DFT results

| compound | space group | functional | shear modulus [GPa] | Young's modulus [GPa] | measured |
|---|---|---|---|---|---|
| CuScO3 | Pnma | r²SCAN+U+rVV10 | 90 | 235 | - |
| ScHfInN | P6_3mc | PBEsol | 92 | 223 | - |
| CsTlZrTe2Se | P21/c | r2SCAN | 4.9 | 13 | - |
| CaPr2Y2Zn3 | P4/mmm | r2SCAN | 23 | 58 | - |
| Cd4PTe2I | Pmn21 | r²SCAN+rVV10 | 12 | 32 | - |
| Zr6Ti2Re | C2/m | r2SCAN | 47 | 122 | - |
| La6IrO12 | R-3 | r2SCAN | 52 | 138 | - |
| Li2PdAu | Fm-3m | r2SCAN | 21 | 57 | - |
| ZrNbBi2 | P4mm | r²SCAN+D4 | 12 | 32 | - |
| SrBe2B | Cmmm | r²SCAN+rVV10 | 40 | 98 | - |
| GeSi2As | P-3m1 | r²SCAN+D4 | 34.5 | 83.5 | - |
| Cs2CuNbTe4 | Pca2_1 | r2SCAN | 6 | 16 | - |
| calcium perrhenate (CaRe2O8) | P2_13 | r2SCAN | 10 | 27 | - |
| Cu4ZnPt3O8 | C2/m | r²SCAN+U | 41 | 115 | - |
| Ag2GaAlSe4 | I-4 | r2SCAN | 17 | 47 | - |
| lead monotelluride (PbTe) | P6_3/mmc | r²SCAN+rVV10 | 24 | 60 | PbTe (Fm-3m): shear modulus 21.1 GPa (300 K, ultrasonic pulse-echo), Young's modulus 54.1 GPa (300 K, ultrasonic pulse-echo) |
| delafossite YCuO2 | R-3m | r²SCAN+rVV10 | 36 | 98 | - |
| PbBi2Si3O9(TeO3) | P2_13 | r2SCAN | 52 | 123 | - |
| Cs4Mg3Cl2F8 | Cmce | r2SCAN | 12 | 32 | - |
| Cs2Cu7Nb3Te12 | Imm2 | r2SCAN | 9 | 23 | - |
| scandium monogermanide (ScGe) | Pnma | r2SCAN | 69 | 167 | - |
| modified-fluorite ruthenia | - | r2SCAN | 160 | 399 | - |
| Ca3NdTbTe2Se3 | R3m | r²SCAN+rVV10 | 33 | 83 | - |
| MgPd4Au3 | I4/mmm | r2SCAN | 37 | 102 | - |